Calculated properties

compound & space group & system & method & remark & result \\
\hline
LiCdIrH6 & F-43m & - & BLYP+D3(BJ)+SOC & - & average volume per atom 8.4 A^3/atom \\
B$_2$AsN & P$\bar{4}$m2 & at 2 GPa & SG4 & without LO-TO splitting & ω$_{max}$(Γ) 839 1/cm \\